{"compound": "indium(III) arsenide", "space_group": "F-43m", "system": "Frank partial bounding an extrinsic stacking fault, b = 1/3⟨111⟩, ξ = ⟨110⟩, SF plane (111), best core geometry from the search, dipole configuration under periodic boundary conditions, core spacing 22 Å", "method": "LAK on r2SCAN geometries", "remark": "not checked against measurements; the cell has little or no gap, so it may not be converged", "total energy per unit length of dislocation line, E_core + Eel + ESF, As/In core average [eV/Å]": 0.833}
{"compound": "zinc(II) oxide", "space_group": "P63mc", "system": "90° Shockley partial on (0001), b = 1/3⟨1-100⟩, line direction ⟨11-20⟩, slip plane (0001), lowest-energy core structure found, dislocation dipole array with core separation 15 Å", "method": "HSE06 on r2SCAN geometries", "remark": "not checked against measurements; the cell has little or no gap, so it may not be converged; a split core, whose energy depends on the cell; an electronic state is unsure", "total energy per unit length of dislocation line, E_core + Eel + ESF, O/Zn core average [eV/Å]": 0.802}
{"compound": "aluminium phosphide", "space_group": "F-43m", "system": "Frank partial bounding an extrinsic stacking fault, b = 1/3⟨111⟩, ξ = ⟨110⟩, SF plane (111), best core geometry from the search, dipole configuration under periodic boundary conditions, core spacing 19 Å", "method": "HSE06 on r2SCAN geometries", "remark": "not checked against measurements", "total energy per unit length of dislocation line, E_core + Eel + ESF, Al/P core average [eV/Å]": 1.188}
{"compound": "gallium(III) arsenide", "space_group": "F-43m", "system": "vacancy Frank partial, b = 1/3⟨111⟩, ξ = ⟨110⟩, SF plane (111), best core geometry from the search, dipole configuration under periodic boundary conditions, core spacing 18 Å", "method": "dielectric-dependent r2SCAN hybrid on r2SCAN geometries", "remark": "not checked against measurements; a split core, whose energy depends on the cell", "total energy per unit length of dislocation line, E_core + Eel + ESF, As/Ga core average [eV/Å]": 0.912}
{"compound": "aluminium nitride", "space_group": "P63mc", "system": "partial dislocation with Burgers vector a/3⟨1-100⟩ + c/2⟨0001⟩, b = 1/6⟨2-203⟩, ξ = ⟨11-20⟩, SF plane (0001), best core geometry from the search, dipole configuration under periodic boundary conditions, core spacing 16 Å", "method": "dielectric-dependent r2SCAN hybrid on r2SCAN geometries", "remark": "not checked against measurements", "total energy per unit length of dislocation line, E_core + Eel + ESF, Al/N core average [eV/Å]": 2.578}
{"compound": "gallium(III) nitride", "space_group": "P63mc", "system": "c-type screw dislocation threading along [0001], pure screw, b = [0001] along its own line, minimum-energy core found, supercell with a ±b pair spaced 18 Å apart", "method": "dielectric-dependent r2SCAN hybrid on r2SCAN geometries", "remark": "not checked against measurements", "dislocation line energy (core + elastic) [eV/Å]": 3.770}
{"compound": "tantalum metal", "space_group": "Im-3m", "system": "edge dislocation with a ⟨100⟩ Burgers vector, ⟨100⟩(011) slip system, dislocation line along ⟨011⟩, dipole array with a core–core distance of 23 Å", "method": "r2SCAN on PBEsol geometries", "remark": "not checked against measurements", "dislocation line energy (core + elastic) [eV/Å]": 1.505}
{"compound": "aluminium antimonide", "space_group": "F-43m", "system": "screw-oriented perfect dislocation, slip vector 1/2⟨110⟩, dislocation line ∥ ⟨110⟩, minimum-energy core of those found, 21 Å between the two cores of the dipole", "method": "dielectric-dependent r2SCAN hybrid on r2SCAN geometries", "remark": "not checked against measurements; a split core, whose energy depends on the cell; the lowest core is split in two, so its energy depends on the cell", "dislocation line energy (core + elastic) [eV/Å]": 0.645}
{"compound": "hafnium metal", "space_group": "P63/mmc", "system": "1/3⟨11-20⟩(0001) edge dislocation, 1/3⟨11-20⟩(0001) slip system, line direction ξ = ⟨1-100⟩, dipole supercell with cores 27 Å apart", "method": "r2SCAN on PBEsol geometries", "remark": "not checked against measurements", "dislocation line energy (core + elastic) [eV/Å]": 0.984}
{"compound": "zinc(II) selenide", "space_group": "F-43m", "system": "60° perfect dislocation, Burgers vector 1/2⟨110⟩, line along ⟨110⟩, glide plane (111), core structure: glide set, with a 5/7 ring and a single period, dipole array with cores 20 Å apart", "method": "r2SCAN", "remark": "not checked against measurements", "total dislocation energy per unit length, core plus elastic, averaged over the Se and Zn cores [eV/Å]": 0.921, "prelogarithmic factor Kb²/4π [eV/Å]": 0.316, "excess volume per unit length, mean of the Se and Zn cores [Å³/Å]": 0.4}
{"compound": "carborundum", "space_group": "P63mc", "system": "threading edge dislocation (TED), 4H polytype, b = 1/3⟨11-20⟩, line direction [0001], slip plane (1-100), lowest-energy core found, dislocation dipole with core separation 11 Å", "method": "r2SCAN", "remark": "not checked against measurements", "average dislocation energy per unit length for two non-identical cores, core and elastic terms included [eV/Å]": 2.644, "prelogarithmic factor Kb²/4π [eV/Å]": 1.181, "volume change per unit dislocation length, average over the two different cores in the dipole [Å³/Å]": 2.3}
{"compound": "elemental silicon", "space_group": "Fd-3m", "system": "perfect a/2⟨110⟩ edge dislocation with a ⟨110⟩ line on {001}, Burgers vector 1/2⟨110⟩, line along ⟨110⟩, glide plane (001), core structure: 5/7 ring, dipole array with cores 19 Å apart", "method": "dielectric-dependent r2SCAN hybrid on r2SCAN geometries", "remark": "not checked against measurements; the crystal between the cell's cores is strongly sheared", "dislocation line energy (core + elastic) [eV/Å]": 1.186}